Computed values

an O vacancy with added N near the interface of amorphous HfO2 on amorphous In3GaZn2O8, 2.9 Å into the amorphous In3GaZn2O8 from interface 1 by r²SCAN (remark: one site in one model; the glass itself may hold the carrier; the passivant doesn't stay bonded at the defect; includes a wider rearrangement of the stack; its depth differs with its charge; the same calculation in HSE06 missed its lab check) => +5/+4 trap level above the valence band edge of amorphous In3GaZn2O8 0.20 eV